ZrTiN [No. 65] by r2SCAN meta-GGA => ΔHf -1.39 eV atom⁻¹
Sm2Ti2O7 [P21] by r2SCAN meta-GGA => ΔHf -3.63 eV atom⁻¹